{"formula": "hydroxylated monoclinic HfO₂(1̄11), 2.3 terminal and 2.3 bridging OH groups per square nanometre, after 3.1 OH-to-chlorine exchanges per square nanometre", "case": "one impact of a neutral 25 eV Ar atom, 0 K slab, normal-incidence trajectory whose line lies 0.33 Å from Hf 1.4 Å under the top and 1.66 Å from O 0.9 Å under the top", "xc": "r²SCAN molecular dynamics", "remark": "one trajectory, not a mean", "greatest depth of the Ar (below the host's highest atom, negative above it) [Å]": -0.11, "closest approach of the projectile to any Cl atom [Å]": 3.14, "closest approach of the projectile to any H atom [Å]": 2.96, "closest approach of the projectile to any Hf atom [Å]": 1.58, "closest approach of the projectile to any O atom [Å]": 2.07, "greatest recoil energy of any of the slab's O atoms [eV]": 0.80}